First-principles data

| crystal | space group | case | method | remark | relative energy taking the P3m1 atomic ordering with 25% unlike-species pairs as zero [meV per atom] |
|---|---|---|---|---|---|
| Sn$_3$SSe$_3$Te$_2$ | P3m1 | ordered P3m1 structure with 0% unlike-atom pairs | PBEsol+D3(BJ) | doubtful: it includes the strain energy of another functional's geometry | -1.183 |
| ordered Cd$_{0.625}$Hg$_{0.375}$S | P3m1 | ordered P3m1 structure with 12% unlike-atom pairs | BEEF-vdW | - | -0.601 |
| In2NP | P3m1 | P3m1 order with 50% unlike pairs | r²SCAN | - | 19.44 |
| ordered Al$_{0.5}$Ga$_{0.5}$N | P3m1 | ordered P3m1 structure with 38% unlike-atom pairs | LDA | doubtful: it includes the strain energy of another functional's geometry | -0.050 |
| Ga2PSb | P3m1 | P3m1 order with 38% unlike pairs | HSE06 | doubtful: it includes the strain energy of another functional's geometry | 1.723 |